{"compound": "antiperovskite Co₃CuN", "method": "r²SCAN", "shear modulus [GPa]": 100, "Young's modulus [GPa]": 260}
{"compound": "Ba1 Bi1 In1 O6 Sr1", "space_group": "F4̄3m", "method": "B3LYP", "energy of formation [eV/atom]": -1.95}
{"compound": "Fe2 Mn3 Si3", "space_group": "P6₃/mcm", "method": "r²SCAN", "largest atomic moment [μB]": 3.21, "magnetisation [T]": 1.54, "size of the spin polarisation at Fermi level [%]": 21, "lead of parallel spins over the best other order [meV per magnetic atom]": 18}
{"compound": "O2 Sn3 Sr9", "space_group": "P3̄m1", "system": "copper interstitial", "method": "the study of a defect (r²SCAN, against HSE06's band edges)", "defect's formation energy in mid-gap, under the growth that favours it [eV]": 1.14, "interstitial's formation energy in mid-gap, from its element [eV]": 0.99}